1L-MoTe<sub>2</sub>/1L-SnS<sub>2</sub> by r²SCAN+rVV10 (remark: unreliable, as it has next to no gap) => interlayer binding energy 14.6 meV Å⁻², interlayer distance 3.65 angstrom, interfacial dipole -0.0524 eV
1L-Mo<sub>0.25</sub>W<sub>0.75</sub>S<sub>2</sub>/1L-MoSTe by r²SCAN+rVV10 => interlayer binding energy 18.0 meV Å⁻², interlayer distance 3.67 angstrom, interfacial dipole 0.0956 eV
WSe2 on BiOBr by r²SCAN+rVV10 => interlayer binding energy 13.8 meV Å⁻², interlayer distance 3.53 angstrom, interfacial dipole 0.0392 eV
1L-BN/1L-Bi<sub>2</sub>Se<sub>3</sub> by r²SCAN+rVV10 => interlayer binding energy 14.3 meV Å⁻², interlayer distance 3.43 angstrom, interfacial dipole -0.159 eV
1L-ZrS<sub>2</sub>/1L-HfS<sub>3</sub> by r²SCAN+rVV10 => interlayer binding energy 15.1 meV Å⁻², interlayer distance 3.36 angstrom, interfacial dipole 0.113 eV
1L-In2Se3-tet/1L-Bi<sub>2</sub>Te<sub>3</sub> by r²SCAN+rVV10 => interlayer binding energy 12.6 meV Å⁻², interlayer distance 3.60 angstrom, interfacial dipole 0.000606 eV
Mo0.75W0.25S2 on GaS by r²SCAN+rVV10 => interlayer binding energy 15.1 meV Å⁻², interlayer distance 3.43 angstrom, interfacial dipole 0.0632 eV
1L-PbO/1L-Sb<sub>2</sub>Te<sub>3</sub> by r²SCAN+rVV10 => interlayer binding energy 12.9 meV Å⁻², interlayer distance 3.66 angstrom, interfacial dipole -0.253 eV
1L-SnS<sub>2</sub>/1L-GaGeTe by r²SCAN+rVV10 (remark: unreliable, as it has next to no gap) => interlayer binding energy 12.5 meV Å⁻², interlayer distance 3.65 angstrom, interfacial dipole 0.0532 eV
BiTeBr on InSe by r²SCAN+rVV10 => interlayer binding energy 10.3 meV Å⁻², interlayer distance 3.45 angstrom, interfacial dipole 0.0125 eV
In2Se3-oct on PtTeS by r²SCAN+rVV10 => interlayer binding energy 14.9 meV Å⁻², interlayer distance 3.23 angstrom, interfacial dipole -0.145 eV
Mo0.5W0.5Se2 on PtSTe by r²SCAN+rVV10 => interlayer binding energy 16.0 meV Å⁻², interlayer distance 3.69 angstrom, interfacial dipole 0.0773 eV